[rev-vdW-DF2] α-cristobalite SiO2(101) with 4.9 single silanols per nm², band of the bend of OH bonded to Si (the higher in wavenumber of 2 such; one mode per cell) at the reacting site before the step Zn-O-H* + HfCl4 → Zn-O-HfCl3* + HCl (earlier: ZnMe2 binds at O-H and loses Me as CH4, then H2O replaces the grafted group's Me with OH, releasing CH4), 1.6 nm² cell (remark: such values missed their lab check in r2SCAN+rVV10): harmonic normal-mode frequency = 1127 cm^-1